Calculated properties

α-cristobalite SiO2(101) slab with single (Q3) silanols at a coverage of 4.9 nm⁻², surface O atom (bonded to Si, and to In of the adsorbate; accepting an H bond from O; 0.4 Å below the adsorbate-free surface's top heavy atom) beside the adsorbed product of the step O-H* + InMe3 → O-InMe2* + CH4, θ = 0.61 nm⁻² | r²SCAN+rVV10 (remark: the product may have lower forms) | length of the O–Si bond: 1.59 Å | r(O_surf–In_ads): 2.12 Å | H···acceptor distance of the hydrogen bond accepted from O: 2.07 Å